Relaxed structures from a DFT study of one Re atom on free-standing monolayer 1H-WS2 with O in place of one S of the upper face

They can include metastable forms and reference structures, such as a clean host or a free molecule. Learned potentials proposed many of the starting structures, and made any amorphous part.

A slab (OReS53W27, net moment 3 μB), relaxed in r2SCAN+rVV10:
82
Lattice="14.2655 8.2362 0 -14.2655 8.2362 0 0 0 17" pbc="T T F"
S 0.441 15.994 6.588
S -1.794 3.387 6.687
S 1.433 2.647 6.854
Re -0.76 1.405 7.037
S 3.143 5.491 7.02
S -0.029 5.697 6.988
S -10.932 8.129 6.954
S -9.52 10.963 7.017
S -4.802 2.779 7.113
S -6.348 5.507 7.149
S 6.355 5.501 7.071
S 9.56 5.527 7.123
S -3.275 5.646 7.129
S -7.889 8.222 7.106
S 4.758 8.233 7.097
S -1.618 8.309 7.131
S 1.582 8.282 7.109
S 7.971 8.26 7.122
S 3.191 10.946 7.134
S -6.337 10.992 7.101
S -3.175 10.994 7.138
S -0.003 10.967 7.144
S 6.341 10.971 7.128
S 1.658 13.555 7.078
S -1.579 13.674 7.095
S 4.807 13.667 7.104
S -4.773 8.281 7.152
S 11.344 8.405 7.272
W -0.125 3.826 8.417
W -12.626 8.926 8.367
W 3.087 3.606 8.512
W 6.307 3.661 8.619
W -3.255 3.765 8.63
W 1.566 6.415 8.612
W 4.735 6.378 8.618
W -9.525 9.133 8.604
W 0.073 14.552 8.562
W 3.204 14.596 8.618
W -7.934 6.405 8.693
W 7.939 6.414 8.658
W -4.798 6.468 8.731
W -1.607 6.471 8.661
W 3.182 9.129 8.686
W 6.342 9.134 8.675
W -6.36 9.182 8.692
W -3.191 9.188 8.72
W -0.008 9.157 8.702
W 9.535 9.21 8.699
W 1.609 11.843 8.709
W -4.765 11.917 8.679
W -1.584 11.895 8.704
W 4.764 11.869 8.7
W 7.904 11.903 8.703
W -3.105 14.656 8.702
W 12.774 8.983 9.1
O 0.155 16.318 9.637
S 1.424 2.613 9.914
S 4.649 2.752 10.127
S 3.126 5.391 10.129
S -11.159 8.224 10.134
S -1.584 2.848 10.161
S -3.185 5.54 10.25
S -0.009 5.477 10.162
S 6.315 5.479 10.188
S 9.52 5.503 10.23
S 1.59 8.196 10.232
S 4.757 8.174 10.223
S 7.927 8.235 10.23
S -7.976 8.264 10.228
S -6.393 11.025 10.227
S 1.604 13.727 10.211
S 4.742 13.72 10.243
S -1.508 13.756 10.236
S -4.757 2.789 10.254
S -6.374 5.501 10.279
S -4.792 8.293 10.29
S -1.596 8.254 10.269
S 3.19 10.942 10.274
S 6.337 10.948 10.261
S -3.192 11.022 10.271
S -0.002 10.972 10.276
S 10.961 8.162 10.412

A slab (OReS53W27, net moment 1 μB), relaxed in r2SCAN+rVV10:
82
Lattice="14.2655 8.2362 0 -14.2655 8.2362 0 0 0 17" pbc="T T F"
S -14.114 8.315 6.561
S -1.608 2.775 6.742
S 1.653 2.808 6.717
S -11.001 8.251 6.717
S 1.606 13.68 6.742
S -9.472 5.467 6.789
S -6.309 5.459 6.839
S 0.006 5.524 6.789
S 3.191 5.53 6.803
S -7.874 8.222 6.803
S 1.58 8.266 6.839
S -9.46 11.002 6.788
S -3.164 5.456 6.852
S 6.357 5.504 6.859
S -4.728 8.219 6.851
S -1.582 8.245 6.854
S 7.954 8.225 6.914
S 4.761 8.255 6.85
S 9.524 10.916 6.897
S -6.313 10.977 6.86
S -3.158 11 6.915
S -0.043 11.013 6.898
S 3.15 10.992 6.852
S 6.357 10.967 6.854
S -4.765 13.713 6.938
S 11.102 8.144 7.035
S -1.655 13.766 7.035
W -1.324 0.895 8.209
W -12.604 9.187 8.228
W 0.119 14.867 8.209
W 0.025 3.658 8.303
W 3.199 3.675 8.337
W -11.079 6.416 8.303
W -9.476 9.156 8.337
W -3.142 3.617 8.416
W -7.912 6.396 8.374
W -4.74 6.382 8.411
W -1.569 6.391 8.392
W 1.59 6.41 8.374
W 4.747 6.415 8.402
W -6.329 9.127 8.402
W -3.167 9.129 8.435
W 0.001 9.153 8.425
W 3.164 9.164 8.41
W 6.33 9.153 8.434
W -7.923 11.89 8.4
W 1.568 11.931 8.416
W 4.758 11.905 8.392
W 7.934 11.884 8.425
W 7.9 6.391 8.471
W 9.498 9.127 8.521
W -4.774 11.87 8.471
W -1.604 11.886 8.522
W -3.271 14.575 8.686
O -14.079 8.335 9.406
S -1.484 2.641 9.879
S 1.605 2.72 9.854
S 0.021 5.445 9.921
S -9.532 5.52 9.92
S 3.159 5.475 9.936
S -7.937 8.222 9.936
S -11.1 8.254 9.854
S -9.523 10.966 9.924
S 1.552 13.854 9.878
S -4.741 2.769 10.011
S -6.344 5.49 9.966
S -3.138 5.459 9.964
S 6.285 5.467 9.988
S -4.759 8.201 9.979
S -1.57 8.202 9.981
S 1.59 8.221 9.966
S 4.73 8.238 9.979
S 7.852 8.229 10.036
S -6.381 10.933 9.988
S -3.205 10.91 10.037
S 0.035 10.97 10.011
S 3.166 11.013 9.964
S 6.325 10.999 9.98
S -4.896 13.637 10.104
Re -1.452 15.628 10.254
S 10.763 8.222 10.439
S -1.756 13.436 10.439

A slab (OReS53W27, net moment 3 μB), relaxed in r2SCAN+rVV10:
82
Lattice="14.2655 8.2362 0 -14.2655 8.2362 0 0 0 17" pbc="T T F"
S 11.101 8.357 5.848
S 0.011 16.449 5.834
S -4.847 13.66 5.874
S -1.553 13.705 5.883
S 1.593 2.746 5.991
S 4.744 2.747 6.028
S -1.59 2.789 5.962
S -3.183 5.496 6.042
S 0.001 5.519 6.029
S 3.164 5.504 6.046
S 6.322 5.504 6.029
S -11.106 8.242 6
S -7.948 8.221 6.043
S -4.765 8.227 6.046
S -1.588 8.242 6.048
S 7.913 8.252 6.012
S -6.375 10.948 6.01
S -3.15 10.97 6.012
S 9.487 10.985 6.032
S 1.528 13.729 6.035
S 4.732 13.718 6.048
S -6.357 5.484 6.059
S 4.741 8.25 6.064
S 1.578 8.259 6.064
S -0.021 11.004 6.063
S 3.142 10.996 6.072
S 6.322 10.986 6.064
W 11.07 6.437 7.245
W -1.509 0.897 7.429
W 1.514 0.88 7.502
W 7.959 6.413 7.547
W 9.542 9.117 7.549
W -4.753 11.874 7.523
W -0.111 14.712 7.538
W -3.166 3.641 7.578
W -0.002 3.655 7.553
W 3.157 3.653 7.588
W 6.336 3.662 7.584
W -7.951 6.401 7.616
W -4.765 6.399 7.614
W -1.592 6.405 7.604
W 1.578 6.413 7.612
W 4.753 6.409 7.614
W -6.36 9.143 7.599
W 6.345 9.15 7.616
W -9.541 9.153 7.591
W -3.176 9.156 7.601
W -0.021 9.169 7.618
W 3.157 9.167 7.633
W 1.545 11.927 7.625
W 4.731 11.902 7.628
W 7.919 11.888 7.62
W -1.634 11.994 7.598
W 3.124 14.66 7.577
O 14.231 8.254 8.566
S 11.306 8.094 9.038
S -4.583 13.722 9.049
S -1.555 2.665 9.086
S 1.543 2.683 9.112
S 6.385 5.498 9.14
S 7.975 8.216 9.137
S -11.189 8.252 9.125
S 9.539 10.929 9.142
S -6.332 10.994 9.13
S -3.186 11.022 9.146
S 1.475 13.82 9.122
S 4.742 2.747 9.152
S -6.353 5.486 9.18
S -3.17 5.462 9.162
S -0.008 5.464 9.153
S 3.162 5.476 9.168
S -7.959 8.242 9.166
S -4.766 8.242 9.167
S -1.601 8.238 9.174
S 1.565 8.246 9.185
S 4.758 8.236 9.183
S -0.063 11.039 9.16
S 3.135 11.008 9.194
S 6.334 10.978 9.185
S 4.701 13.748 9.17
Re -2.081 14.02 9.501
S -0.865 13.592 11.166

A slab (OReS53W27, net moment 5 μB), relaxed in r2SCAN+rVV10:
82
Lattice="14.2655 8.2362 0 -14.2655 8.2362 0 0 0 17" pbc="T T F"
S 1.819 13.589 6.605
S -0.019 0.081 6.799
S -9.446 5.479 6.827
S -11.115 8.287 6.838
S 3.216 10.927 6.823
S -0.048 10.969 6.848
S -1.607 2.752 6.886
S 1.592 2.769 6.855
S 4.759 2.752 6.868
S -6.329 5.469 6.877
S -3.179 5.485 6.877
S -0.004 5.507 6.852
S 3.181 5.507 6.859
S 6.351 5.493 6.896
S -7.935 8.237 6.868
S -4.781 8.224 6.871
S -1.599 8.232 6.856
S 1.591 8.239 6.851
S 4.79 8.229 6.878
S 7.968 8.237 6.929
S 9.522 10.948 6.918
S -6.35 10.983 6.89
S -3.206 10.964 6.896
S 6.375 10.959 6.879
S -1.734 13.657 6.854
S 9.508 5.502 6.951
S 11.136 8.214 7.002
W 0.127 14.511 7.966
W -11.075 6.4 8.335
W 1.615 11.876 8.335
W 1.544 0.962 8.419
W -0.001 3.689 8.424
W 3.173 3.682 8.422
W -7.919 6.4 8.426
W -4.764 6.399 8.44
W -1.587 6.412 8.426
W 1.586 6.417 8.417
W 4.755 6.408 8.443
W -6.361 9.143 8.442
W -3.192 9.123 8.432
W -0.002 9.148 8.41
W 3.184 9.142 8.42
W -9.533 9.151 8.423
W 4.767 11.887 8.404
W -1.524 0.993 8.502
W -3.171 3.674 8.461
W 6.328 3.655 8.451
W 7.909 6.405 8.487
W 6.356 9.148 8.463
W 9.536 9.148 8.516
W -4.783 11.876 8.478
W -1.633 11.87 8.471
W 7.933 11.889 8.458
W -3.197 14.592 8.574
O 0.034 0.559 9.831
S 1.532 13.77 9.849
S -11.159 8.215 9.947
S 4.731 2.736 9.996
S -4.75 2.763 10.044
S -1.575 2.823 10.031
S 1.597 2.785 9.98
S -6.35 5.492 10.008
S -3.169 5.514 10.007
S 0.006 5.513 9.988
S 3.159 5.503 9.993
S 6.309 5.48 10.025
S -7.957 8.227 9.994
S -4.777 8.221 10.002
S -1.579 8.238 9.988
S 1.584 8.245 9.979
S 4.75 8.239 10.007
S -3.21 10.902 10.016
S -6.374 10.956 10.025
S 0.034 10.988 9.953
S 3.16 10.995 9.954
S 6.326 10.991 10.008
S 4.728 13.73 9.953
S 9.425 5.461 10.069
S 7.924 8.24 10.056
S 11.18 8.244 10.099
Re -0.466 15.162 10.099
S -1.935 13.437 10.395

A slab (OReS53W27, net moment 3 μB), relaxed in r2SCAN+rVV10:
82
Lattice="14.2655 8.2362 0 -14.2655 8.2362 0 0 0 17" pbc="T T F"
S -0.014 0.206 6.765
S 1.583 2.978 6.839
S -1.627 2.948 6.854
S 9.262 5.35 6.933
S -1.83 13.629 6.94
S 1.819 13.608 6.942
S 4.993 13.569 6.926
S -6.274 5.449 7.019
S 6.247 5.444 7.018
S -3.188 5.55 6.996
S -0.022 5.63 6.961
S 3.155 5.554 6.994
S -11.165 8.156 7.018
S -7.967 8.183 7.021
S -4.802 8.228 7.02
S 4.769 8.221 7.02
S 7.924 8.181 7.015
S 11.08 8.18 7.008
S -1.62 8.291 7.008
S 1.584 8.288 7.009
S -9.562 10.937 7.001
S -6.445 10.9 7.02
S -3.259 10.947 7.019
S 3.236 10.935 7.023
S 6.418 10.892 7.02
S 9.522 10.949 6.998
S -0.01 11.004 7.014
W -1.542 1.226 8.432
W 1.5 1.28 8.428
Re -1.151 15.225 8.446
W -3.167 3.704 8.542
W 3.128 3.712 8.54
W -0.023 3.793 8.494
W -3.515 14.393 8.545
W 1.217 15.266 8.47
W -7.854 6.335 8.588
W 7.829 6.338 8.585
W -4.747 6.41 8.587
W 4.717 6.405 8.586
W -1.605 6.465 8.559
W 1.566 6.462 8.558
W -9.577 9.102 8.558
W -6.405 9.096 8.594
W -3.229 9.147 8.585
W 3.198 9.137 8.587
W 6.371 9.089 8.594
W 9.521 9.116 8.556
W -0.018 9.184 8.573
W -8.011 11.845 8.585
W -4.892 11.83 8.585
W 1.622 11.832 8.571
W 4.872 11.816 8.59
W 7.978 11.849 8.586
W -1.643 11.85 8.565
W 3.528 14.358 8.554
O -0.011 0.307 9.537
S -11.299 8.158 10.004
S 11.211 8.177 10.002
S 4.657 2.693 10.123
S -1.563 2.853 10.123
S 1.519 2.88 10.133
S -3.158 5.513 10.134
S 3.126 5.515 10.134
S -0.022 5.566 10.112
S -8.002 8.189 10.143
S 7.962 8.185 10.146
S -1.609 8.271 10.138
S 1.572 8.266 10.138
S 3.217 10.946 10.144
S 9.569 10.937 10.128
S -3.239 10.962 10.14
S -0.013 11.005 10.127
S -1.738 13.694 10.105
S 1.734 13.661 10.13
S -6.272 5.445 10.16
S 6.247 5.441 10.157
S 9.305 5.371 10.215
S -4.794 8.225 10.162
S 4.762 8.215 10.164
S -6.447 10.909 10.161
S 6.423 10.898 10.165
S 4.955 13.587 10.235

A slab (OReS53W27, net moment 1 μB), relaxed in r2SCAN+rVV10:
82
Lattice="14.2655 8.2362 0 -14.2655 8.2362 0 0 0 17" pbc="T T F"
S 0.071 16.42 6.453
S 11.04 8.236 6.614
S -11.075 8.252 6.625
S 0 10.947 6.647
S -1.597 13.686 6.587
S 1.608 13.669 6.582
S 4.774 13.705 6.643
S -4.749 2.758 6.722
S 1.544 2.756 6.725
S 4.73 2.761 6.709
S -6.343 5.479 6.681
S -3.168 5.492 6.71
S -0.009 5.457 6.748
S 3.163 5.463 6.73
S 6.333 5.492 6.715
S 9.491 5.487 6.669
S -7.932 8.244 6.675
S -4.767 8.248 6.675
S -1.588 8.218 6.69
S 1.589 8.208 6.697
S 4.765 8.211 6.712
S 7.937 8.243 6.715
S 3.186 10.943 6.662
S -6.36 10.993 6.688
S -3.184 10.973 6.663
S 6.352 10.958 6.695
S -1.605 2.74 6.776
W 12.778 8.99 8.056
W 0.017 14.625 8.084
W -7.937 6.404 8.228
W -4.777 6.427 8.242
W -12.708 9.08 8.153
W -9.527 9.145 8.239
W -0.001 9.146 8.242
W -6.353 9.16 8.243
W -3.175 9.158 8.239
W -4.755 11.901 8.238
W -1.577 11.895 8.199
W 1.588 11.881 8.196
W 4.752 11.887 8.229
W -3.146 14.643 8.186
W 3.163 14.63 8.171
W 3.141 3.632 8.293
W -3.214 3.688 8.317
W -0.04 3.657 8.35
W 6.331 3.659 8.269
W -1.593 6.414 8.282
W 1.585 6.4 8.282
W 4.751 6.391 8.286
W 7.938 6.405 8.264
W 3.172 9.14 8.255
W 6.345 9.143 8.274
W 9.537 9.17 8.272
W 7.916 11.896 8.267
O 0.075 16.345 9.236
S 1.554 13.75 9.714
S -1.531 13.763 9.724
S 1.513 2.606 9.847
S -6.363 5.506 9.809
S 6.354 5.486 9.837
S -3.228 5.563 9.834
S -11.151 8.198 9.755
S -7.943 8.23 9.799
S 1.581 8.249 9.823
S 4.752 8.233 9.836
S 7.954 8.234 9.832
S -4.769 8.258 9.804
S -1.592 8.262 9.819
S 11.238 8.263 9.816
S -9.523 10.954 9.83
S -6.334 10.984 9.814
S -3.154 11 9.788
S 0.003 10.997 9.775
S 3.157 10.992 9.791
S 6.321 10.986 9.821
S -4.707 13.741 9.792
S 4.724 13.731 9.771
S 0.01 5.533 9.861
S 3.16 5.466 9.852
S 9.488 10.978 9.858
S -1.687 3.176 10.196
Re -1.071 1.117 10.547

A slab (OReS53W27, net moment 3 μB), relaxed in r2SCAN+rVV10:
82
Lattice="14.2655 8.2362 0 -14.2655 8.2362 0 0 0 17" pbc="T T F"
S -0.011 0.124 5.817
S -1.627 13.719 5.953
S 1.667 13.662 5.961
S -1.619 2.797 6.083
S 1.6 2.78 6.087
S 4.76 2.766 6.149
S -9.5 5.508 6.148
S -0.008 5.532 6.138
S 9.486 5.485 6.111
S -11.086 8.267 6.078
S 11.062 8.268 6.069
S -0.039 11 6.133
S 3.182 10.978 6.146
S -4.775 2.759 6.171
S -6.346 5.51 6.191
S -3.189 5.518 6.17
S 3.17 5.516 6.159
S 6.334 5.508 6.165
S -7.926 8.251 6.17
S -4.759 8.262 6.185
S -1.598 8.261 6.165
S 1.58 8.262 6.163
S 4.761 8.254 6.179
S 7.929 8.267 6.168
S -6.342 10.992 6.167
S -3.147 11.021 6.17
S 6.341 10.999 6.183
W 0.024 14.724 7.284
W -1.542 0.892 7.539
W 1.512 0.891 7.563
W -3.114 14.659 7.622
W 3.111 14.669 7.637
W -3.171 3.665 7.709
W -0.006 3.663 7.656
W 3.155 3.664 7.699
W 6.337 3.676 7.726
W -7.947 6.427 7.738
W -4.76 6.429 7.749
W -1.59 6.423 7.723
W 1.577 6.423 7.718
W 4.752 6.419 7.734
W 7.938 6.428 7.708
W -9.541 9.166 7.701
W -6.351 9.174 7.741
W -3.162 9.189 7.732
W -0.014 9.181 7.718
W 3.164 9.172 7.73
W 6.346 9.17 7.744
W 9.544 9.154 7.716
W -4.745 11.924 7.712
W 1.551 11.923 7.651
W 4.736 11.922 7.723
W -1.556 12.039 7.698
W -6.344 3.675 7.751
O -0.058 16.369 8.584
S 1.33 13.829 9.138
S -1.548 2.665 9.193
S 1.534 2.671 9.201
S 9.577 5.538 9.228
S -11.215 8.249 9.197
S 11.296 8.17 9.241
S -4.728 2.738 9.291
S 4.728 2.752 9.273
S -6.357 5.514 9.309
S -3.161 5.488 9.291
S -0.005 5.47 9.262
S 3.152 5.485 9.28
S 6.355 5.509 9.285
S 7.961 8.246 9.288
S -7.966 8.263 9.291
S -4.752 8.274 9.304
S -1.584 8.261 9.291
S 1.57 8.259 9.286
S 4.749 8.252 9.299
S -6.332 11.015 9.291
S 3.121 11.032 9.262
S 6.321 11.006 9.304
S -3.124 11.069 9.26
S -0.021 11.057 9.252
S 4.668 13.771 9.26
Re -1.192 14.361 9.514
S -1.823 13.251 11.183

A slab (OReS53W27, net moment 3 μB), relaxed in r2SCAN+rVV10:
82
Lattice="14.2655 8.2362 0 -14.2655 8.2362 0 0 0 17" pbc="T T F"
S 1.856 13.571 6.59
S 0.002 0.139 6.764
S -11.084 8.295 6.837
S -1.598 2.795 6.896
S 1.612 2.809 6.867
S 4.776 2.76 6.896
S -6.328 5.444 6.939
S -9.448 5.474 6.886
S -3.181 5.476 6.93
S 0.011 5.529 6.884
S 3.202 5.53 6.896
S -7.925 8.216 6.904
S -4.785 8.2 6.909
S -1.591 8.223 6.89
S 1.618 8.249 6.894
S 4.812 8.248 6.947
S -3.225 10.935 6.926
S -0.037 10.948 6.869
S 3.212 10.94 6.893
S -6.354 10.968 6.927
S -1.787 13.608 6.854
S 6.362 5.506 6.955
S 9.49 5.484 6.996
S 8.003 8.242 7.019
S 9.537 10.917 7.003
S 6.382 10.955 6.961
S 11.192 8.177 7.125
W 0.104 14.521 7.855
W 1.583 0.986 8.41
W 3.189 3.697 8.447
W -11.104 6.433 8.355
W 0.009 9.142 8.445
W -9.522 9.151 8.446
W 1.571 11.901 8.374
W -3.149 3.671 8.52
W 0.011 3.713 8.45
W -7.921 6.394 8.479
W -4.764 6.39 8.492
W -1.577 6.412 8.465
W 1.602 6.428 8.456
W 4.763 6.418 8.499
W -6.362 9.128 8.479
W -3.195 9.102 8.463
W 6.373 9.148 8.545
W 3.19 9.152 8.482
W -1.633 11.822 8.489
W -7.932 11.887 8.491
W -4.798 11.859 8.519
W 4.761 11.895 8.473
W 7.945 11.878 8.536
W -1.445 1.096 8.562
W 7.919 6.395 8.558
W 9.582 9.126 8.605
W -3.231 14.481 8.684
O 0.095 0.555 9.782
S 1.378 13.885 9.786
Re -0.767 15.244 9.831
S 4.733 2.733 10.024
S 1.618 2.792 9.994
S 0.024 5.526 10.023
S 3.165 5.504 10.035
S -11.158 8.236 9.964
S -7.961 8.225 10.034
S -4.777 8.212 10.044
S -1.573 8.234 10.021
S 1.588 8.248 10.027
S -3.213 10.87 10.043
S 0.023 10.976 9.99
S 3.128 11.024 10.003
S 4.691 13.755 9.993
S -4.72 2.754 10.117
S -1.534 2.872 10.108
S -6.349 5.491 10.069
S -3.158 5.519 10.055
S 6.304 5.47 10.079
S 4.753 8.243 10.074
S 7.951 8.23 10.136
S -6.382 10.934 10.066
S 6.326 10.997 10.083
S 11.281 8.199 10.189
S -4.878 13.641 10.159
S -1.946 13.354 10.41
